formula & space group & system & method & remark & E_LUMO − E_HOMO at the r²SCAN σ_max (0 in case of carrier doping by the impurity) [eV] \\
\hline
Si & Fd-3m & ordered alloy with Zn on 1 of 16 Si sites, neutral Si15Zn cell of symmetry F-43m, in shear on (111) along [11-2], other stresses relaxed & HSE06 on r2SCAN geometries & on a coarse k-mesh that may miss the band edges & 0.00 \\